Computed values

Compound	Symmetry	Case	Theory	Remark	ω_max(Γ) [cm^-1]
Sr3PCl3	Pm-3m, no. 221	-	PET-OMat-S (machine-learned potential)	without LO-TO splitting	217
Cd4Hg2Se2TeS3	C2, no. 5	-	PBEsol	without LO-TO splitting	269
Ca2Ni3Au	R-3m, no. 166	-	PBEsol	without LO-TO splitting	240
Zr2RuIn	P4/mmm, no. 123	-	vdW-DF2	without LO-TO splitting	185
AsCl2Br	P1	at 2 GPa	PET-OMat-S+D3(BJ) (machine-learned potential)	without LO-TO splitting	336
MgHg2ZnTe4	P-4m2, no. 115	lattice fixed to that of CdHg2ZnTe4	HSE06	without LO-TO splitting	268
Zr2TiS5Se	Cm, no. 8	-	r²SCAN+rVV10	without LO-TO splitting	343
IrIn2	I4/mcm, no. 140	-	PET-OMat-S (machine-learned potential)	without LO-TO splitting	197
Zn2Mg2SeTe3	R3m, no. 160	+2% axial strain in the [11-20] direction	PET-MAD-S 1.6 (machine-learned potential)	without LO-TO splitting	295
Cs2PdH6	Fm-3m, no. 225	-	LDA	without LO-TO splitting	1970
CaZnCuGe2	I-4m2, no. 119	-	PBEsol	without LO-TO splitting	257
Ta2NbN3	P-62c, no. 190	-	PBEsol	without LO-TO splitting	686
LiLaSe2	R-3m, no. 166	-	PBEsol	without LO-TO splitting	247
BaSrMgB2S6	Cm, no. 8	(100)-plane biaxial strain: -1%	r2SCAN	without LO-TO splitting	866
Ti5MoC3N3	P3m1, no. 156	-	PBEsol	without LO-TO splitting	698
TaV2SiC4	P3m1, no. 156	external pressure of 4.5 GPa	r2SCAN	without LO-TO splitting	748